LDA run on shandite Sn₂Rh₃S₂ (space group #166) finished: bulk elastic modulus = 134 GPa
r2SCAN+rVV10 run on InLu₃N₂ (space group #194) finished: bulk elastic modulus = 125 GPa
r2SCAN+rVV10 run on anti-Ruddlesden-Popper Sr4Sb2O (space group I4/mmm) finished: bulk elastic modulus = 47 GPa
r²SCAN run on Ga₂Mn (space group #123) finished: bulk elastic modulus = 84 GPa
r²SCAN run on Zn₄Ca₃Ge₄ (space group #71) finished: bulk elastic modulus = 66 GPa
r²SCAN run on FeAg₂SiS₄ (space group #31) finished: bulk elastic modulus = 65 GPa
r²SCAN run on Pb₃Zr₅O (space group #193) finished: bulk elastic modulus = 119 GPa
r²SCAN run on HgNa₂SiO₄ (space group #121) finished: bulk elastic modulus = 82 GPa
r²SCAN run on Ga₅Mg₂ (space group #139) finished: bulk elastic modulus = 63 GPa
r2SCAN+rVV10 run on Ga₂BiSe₄ (space group #126) finished: bulk elastic modulus = 26 GPa
r²SCAN run on Nb₃ZrC₄ (space group #166) finished: bulk elastic modulus = 291 GPa
r2SCAN+rVV10 run on Ga4Sb3As (space group R3m) finished: bulk elastic modulus = 59 GPa
r²SCAN run on IrEuNaH₆ (space group #216) finished: bulk elastic modulus = 43 GPa
r²SCAN run on Cu₃Mg₂Y₃ (space group #63) finished: bulk elastic modulus = 62 GPa
r2SCAN+rVV10 run on PdZnF₆ (space group #148) finished: bulk elastic modulus = 52 GPa
r²SCAN run on InCdAsS (space group #160) finished: bulk elastic modulus = 58 GPa
r2SCAN+rVV10 run on ordered Mg₀.₈Zn₀.₂S (space group #160) finished: bulk elastic modulus = 64 GPa
r²SCAN run on NbTiO₄ (space group #65) finished: bulk elastic modulus = 228 GPa
r²SCAN run on Zn₃SeS₂ (space group #9) finished: bulk elastic modulus = 74 GPa
r²SCAN run on Zn2GeSiN4 (space group Pmn21) finished: bulk elastic modulus = 201 GPa
r²SCAN run on Au₄Mg₂Ca (space group #139) finished: bulk elastic modulus = 85 GPa
r2SCAN+rVV10 run on Ag4HfTe4 (space group I-42m) finished: bulk elastic modulus = 43 GPa
r²SCAN run on Sc₃SeS₂ (space group #194) finished: bulk elastic modulus = 101 GPa
r²SCAN run on Mo₂ScO₆ (space group #14) finished: bulk elastic modulus = 222 GPa